Computed values

Q: What does r2SCAN give for AlMnRh<sub>2</sub> (P4/mmm)?
A: The V/N is 14 Å³/atom.

Q: What does r2SCAN give for rhombohedral Hf₄Co₂IrCu (R3̄m)?
A: The V/N is 17 Å³/atom.

Q: What does r2SCAN give for SnMg<sub>5</sub>Li<sub>3</sub>As<sub>3</sub> (R3m)?
A: The V/N is 21 Å³/atom.

Q: What does r2SCAN give for AlZn<sub>3</sub>V<sub>3</sub> (P6<sub>3</sub>/m)?
A: The V/N is 14 Å³/atom.